Simulation summary

optB88-vdW run on monoclinic Y4GeBi2Te (P2/m, monoclinic), Sb-on-Te substitution, 1 in 4 (remark: doubtful: it includes the strain energy of another functional's geometry) finished: substitution energy = 0.91 eV
SevenNet-l3i5 (machine-learned potential) run on tetragonal MgC2 (P42/mnm, tetragonal), Ba-on-Mg substitution, 1 in 8 finished: substitution energy = 0.69 eV
r2SCAN run on orthorhombic GaIn5P2Sb4 (Pmm2, orthorhombic), Sn-on-In substitution (site 4 of 5), 1 in 10 (remark: doubtful) finished: substitution energy = 0.87 eV
r2SCAN run on monoclinic Ga2In5P2As5 (Cm, monoclinic), Ge-on-P substitution (next to 1 Ga and 3 In), 1 in 6 finished: substitution energy = 1.64 eV